Formula & Space group & System & observed & Functional & Remark & Result \\
\hline
MgZn4Se2Te3 & R3m & - & - & DFT-PBEsol & - & m_e* 0.10 m₀ \\
Li8Sn & I4/mmm & - & - & mBEEF & - & D(E) averaged from about 0.2 eV below to about 0.2 eV above E_F 0.338 states/eV per atom \\
triclinic MnZnF4 & P-1 & - & - & DFT-PBEsol & not the ground state & B_0 91 GPa \\
tetragonal Hg2Mg2S3Te & P4mm & - & - & DFT-HSE06 & - & D(E) averaged from about 0.2 eV below to about 0.2 eV above E_F 0.111 states/eV per atom \\
Mg2BeCd2HgS6 & Pm & - & - & PBE0 & - & computed smallest direct gap 3.384 eV \\
cubic NaBaHgBi & F-43m & - & - & DFT-HSE06 & - & computed smallest direct gap 1.084 eV \\
C12H12Br2Cl2CuN2 & P-1 & -1.5% biaxial strain in the (001) plane & - & DFT (LDA) & - & maximum site-projected spin moment 0.439 μ_B \\
tetragonal Nb4CrFeB4 & P4/m & - & - & DFT-HSE06 & - & D(E) averaged from about 0.2 eV below to about 0.2 eV above E_F 0.221 states/eV per atom; spin polarization P close to the Fermi level -5.32 %; maximum site-projected spin moment 2.803 μ_B \\
orthorhombic CoMn & Pnma & - & - & r²SCAN+rVV10 & - & heat of formation 0.31 eV per atom \\
rhombohedral Ag3TaSSe3 & R3m & +2% biaxial strain in (11-20), no Poisson relaxation & - & DFT-HSE06 & - & computed bandgap energy 2.42 eV \\
cubic strontium titanate & - & +4.5% [001]/[110] shear strain & unstrained SrTiO3 (Pm-3m): refractive index 2.49 (average index, visible) & LAK & - & lowest photon energy hν with α ≥ 10 μm⁻¹ 3.193 eV; reflectivity at 589 nm 17.99 %; refractive index at 589 nm 2.473; imaginary part of the refractive index at 589 nm 0.000; refractive index at 193 nm 1.642; imaginary part of the refractive index at 193 nm 0.751 \\
α-tungsten monoboride & - & - & formation enthalpy -0.368 eV/atom (tetragonal, 298 K) & RPA@r²SCAN & - & heat of formation -0.37 eV per atom \\
stibnite antimony trisulfide & - & - & band gap 1.62 eV & HSE06+D3(BJ) & - & computed bandgap energy 1.83 eV \\
trigonal LaMnSbO6 & P312 & (0001)-plane biaxial strain: -2% & - & HISS & - & net spin moment 0.33 μB per atom \\
SnCu3O4 & Pc & - & - & DFT (LDA) & - & D(E) averaged from about 0.4 eV below to about 0.4 eV above E_F 0.622 states/eV per atom; spin polarization P close to the Fermi level -10.17 %; maximum site-projected spin moment 0.184 μ_B \\
monoclinic Li2BaGeSTeSe2 & Cm & in the unit cell of Li2BaSiSTeSe2 & - & DFT (LDA) & - & computed bandgap energy 0.80 eV \\
hexagonal CaZnPH & P63mc & - & - & DFT (LDA) & - & heat of formation -0.81 eV per atom \\
monoclinic MgSiS3 & C2/c & - & - & DFT-r2SCAN & - & mean first-shell distance ⟨R⟩ for the S site 2.136 Å \\
monoclinic Ta4Mo3 & C2/m & - & - & DFT-PBEsol & - & cell volume per atom 16.5 Å^3/atom \\
orthorhombic nitrogen & Immm & - & - & vdW-DF-cx & doubtful & direction-averaged hole mass m_h (harmonic mean) 4.133 m₀ \\
trigonal RbMgCrCl6 & P312 & ferromagnetic & - & DFT-r2SCAN & - & heat of formation -1.90 eV per atom \\
tetragonal ZrIn2Ga & I4/mmm & - & - & SCAN & - & D(E) averaged from about 0.2 eV below to about 0.2 eV above E_F 0.284 states/eV per atom; avg. Fermi velocity v_F 7.726 10⁵ m/s \\
tetragonal Ti5ZnPb2 & I4/mmm & - & - & BEEF-vdW & - & D(E) averaged from about 0.2 eV below to about 0.2 eV above E_F 1.212 states/eV per atom \\
monoclinic MgRhSi2 & P21/m & - & - & PET-OMat-S (machine-learned potential) & - & B_0 110 GPa \\